First-principles data

r²SCAN gives BaCaGeO₄ (space group P2₁/m) a number of 2p electrons per oxygen atom in filled states of 5.2 and a band center ε_2p − E_VBM of occupied O states of -1.59 eV.
r2SCAN+rVV10 gives CsH₂TeCl₈ (space group P1̄) a number of 5p electrons per cesium atom in filled states of 6.0, a band center ε_5p − E_F of occupied Cs states of -6.75 eV, a number of 1s electrons per hydrogen atom in filled states of 0.4, a band center ε_1s − E_F of occupied H states of -5.78 eV, a number of 5s electrons per tellurium atom in filled states of 1.8 and a band center ε_5s − E_F of occupied Te states of -12.13 eV.
r²SCAN predicts that K₂La₂O(BO₃)₂ (space group P2₁/c) has a number of 2p electrons per boron atom in filled states of 1.0, a band center ε_2p − E_VBM of occupied B states of -4.00 eV, a number of 2p electrons per oxygen atom in filled states of 4.9 and a band center ε_2p − E_VBM of occupied O states of -2.16 eV.
r²SCAN predicts that Ca3Ga3SbSi2O14 (space group P321) has a number of 5p electrons per antimony atom in filled states of 1.0, a band center ε_5p − E_VBM of occupied Sb states of -3.97 eV, a number of 3p electrons per silicon atom in filled states of 0.9, a band center ε_3p − E_VBM of occupied Si states of -3.46 eV, a number of 2p electrons per oxygen atom in filled states of 5.1 and a band center ε_2p − E_VBM of occupied O states of -1.97 eV.
r²SCAN gives NiPdGa2 (space group P21) a number of 3d electrons per nickel atom in filled states of 8.9, a band center ε_3d − E_F of occupied Ni states of -1.75 eV, a number of 4d electrons per palladium atom in filled states of 9.2, a band center ε_4d − E_F of occupied Pd states of -3.74 eV, a number of 4s electrons per gallium atom in filled states of 1.1 and a band center ε_4s − E_F of occupied Ga states of -6.89 eV.
r2SCAN+rVV10 gives C₁₃H₁₅ClN₄O₃ (space group P1) a number of 2p electrons per carbon atom in filled states of 2.6, a band center ε_2p − E_VBM of occupied C states of -4.96 eV, a number of 1s electrons per hydrogen atom in filled states of 0.7, a band center ε_1s − E_VBM of occupied H states of -5.03 eV, a number of 2p electrons per oxygen atom in filled states of 4.6 and a band center ε_2p − E_VBM of occupied O states of -3.18 eV.
r2SCAN+rVV10 gives C₁₃H₂₀N₂O (prilocaine) (space group P1̄) a number of 2p electrons per carbon atom in filled states of 2.9, a band center ε_2p − E_VBM of occupied C states of -5.09 eV, a number of 1s electrons per hydrogen atom in filled states of 0.7, a band center ε_1s − E_VBM of occupied H states of -5.66 eV, a number of 2p electrons per oxygen atom in filled states of 4.7 and a band center ε_2p − E_VBM of occupied O states of -3.40 eV.
r²SCAN gives Ba2In2O5 (space group Pmm2) a number of 5p electrons per barium atom in filled states of 5.9, a band center ε_5p − E_VBM of occupied Ba states of -10.96 eV, a number of 5s electrons per indium atom in filled states of 0.6, a band center ε_5s − E_VBM of occupied In states of -5.26 eV, a number of 5p electrons per indium atom in filled states of 0.8 and a band center ε_5p − E_VBM of occupied In states of -3.18 eV.
r²SCAN predicts that CrPd₁₄Au (space group P4/mmm) has a number of 3d electrons per chromium atom in filled states of 4.7, a band center ε_3d − E_F of occupied Cr states of -1.96 eV, a number of 4d electrons per palladium atom in filled states of 9.3, a band center ε_4d − E_F of occupied Pd states of -2.54 eV, a number of 5d electrons per gold atom in filled states of 9.7 and a band center ε_5d − E_F of occupied Au states of -4.22 eV.
r²SCAN predicts that CsLaPdO3 (space group C2/m) has a number of 5p electrons per cesium atom in filled states of 5.9, a band center ε_5p − E_VBM of occupied Cs states of -8.46 eV, a number of 5d electrons per lanthanum atom in filled states of 1.2, a band center ε_5d − E_VBM of occupied La states of -3.13 eV, a number of 4f electrons per lanthanum atom in filled states of 0.2 and a band center ε_4f − E_VBM of occupied La states of -2.06 eV.
r²SCAN predicts that Hf₅Sn₂C₃ (space group R3̄m) has a number of 5d electrons per hafnium atom in filled states of 2.9, a number of 5s electrons per tin atom in filled states of 1.4, a band center ε_5s − E_F of occupied Sn states of -7.92 eV, a number of 5p electrons per tin atom in filled states of 2.8, a band center ε_5p − E_F of occupied Sn states of -3.43 eV and a number of 2p electrons per carbon atom in filled states of 3.3.
r2SCAN+rVV10 predicts that Ag₂Sn₃Se₈ (space group C2/m) has a number of 4d electrons per silver atom in filled states of 9.7, a band center ε_4d − E_F of occupied Ag states of -4.01 eV, a number of 5s electrons per tin atom in filled states of 1.3, a band center ε_5s − E_F of occupied Sn states of -7.81 eV, a number of 5p electrons per tin atom in filled states of 2.1 and a number of 4p electrons per selenium atom in filled states of 4.5.